Computed values

Formula & System & Theory & Remark & Result \\
\hline
a-SiO2 surface with an areal OH density of 4.1 × 10¹⁴ cm⁻² & reaction O-H* + Zr(NMe2)4 → O-Zr(NMe2)3* + HNMe2 (first ligand exchange), 1.45 nm² cell & r²SCAN+rVV10 & one patch of a glass that a learned potential made; other bonds change too; the saddle covers only a later part of the step; charges from the smooth valence density & Bader charge of the reacting O atom at the transition state -1.55 e; Bader charge of the reacting H atom at the transition state 0.46 e; Bader charge of the reacting Zr atom at the transition state 2.41 e; Bader charge of the reacting N atom at the transition state -1.21 e \\
bare monoclinic ZrO2(-111) & reaction Sn(NMe2)4 → Sn(NMe2)3* + NMe2* (dissociative adsorption), 1.33 nm² cell & r²SCAN+rVV10 & charges from the smooth valence density & Bader charge of the reacting O atom at the transition state -1.35 e; Bader charge of the reacting Zr atom at the transition state 2.66 e; Bader charge of the reacting Sn atom at the transition state 2.16 e; Bader charge of the reacting N atom at the transition state -1.25 e \\